{"formula": "grain boundary diffusion of F along the Σ3(112)[1-10] symmetric tilt boundary of fcc Ir", "xc": "RPBE", "remark": "the same calculation in r2SCAN missed its lab check", "Q ∥ [1-10] (incl. any defect formation) [eV]": 1.97, "Q ∥ [11-1] (incl. any defect formation) [eV]": 3.00, "activation energy difference relative to bulk diffusion, along the easiest direction [eV]": -0.84, "Ea,gb(min) − Ea,bulk + ΔE_seg [eV]": -2.15}
{"formula": "amorphous indium zinc oxide with an atomic In:Zn ratio of 1:1", "case": "O atom (bonded to 2 In and 2 Zn; 2.63 Å from the defect) at an O vacancy (charge 0; the missing O was bonded to 4 In; nearest metals In at 1.4 Å, In at 2.0 Å, In at 2.4 Å, In at 2.5 Å and Zn at 3.3 Å)", "xc": "DFT (r2SCAN)", "remark": "such values missed their lab check; a learned potential made the glass", "electric quadrupole coupling constant C_Q of the O-17 nucleus [MHz]": 2.02, "EFG asymmetry parameter η": 0.70}
{"formula": "cubic IrAl", "sg": "Pm-3m, No. 221", "case": "randomly distributed W_Ir substitutional defects, 6% of Ir sites, equivalent to 2.8 per 100 total lattice sites, no thermal vibrations, isotropic average", "xc": "LDA + Kubo-Greenwood on PBEsol geometries", "remark": "the extrapolation to zero broadening is over 20% unsure; spin-orbit coupling, which is left out, would probably raise it", "electrical resistivity in the T → 0 limit [micro-ohm cm]": 41.6, "ρ_res/c (c = defect concentration) [μΩ cm per % of sites]": 15}
{"formula": "diamond-cubic Ge", "sg": "Fd-3m, No. 227", "case": "substitutional Cu dopant, at the measured lattice, charge -1, spin 1, about C3v symmetry, nucleus: Ge with 4 Ge at 2.45 to 2.46 Å, 3.96 Å from the atom with the most spin, mean of 6 alike", "xc": "DD-PBE0 on HSE06 geometries", "remark": "the ground state is unsure; probably depends on the cell's size; sensitive to the k-mesh; rough, as it's sensitive to the k-mesh; the isotropic part lacks core polarization", "a_iso(⁷³Ge) [MHz]": -3.27, "anisotropic ⁷³Ge hyperfine coupling constant b (A∥ = a + 2b) [MHz]": -1.06}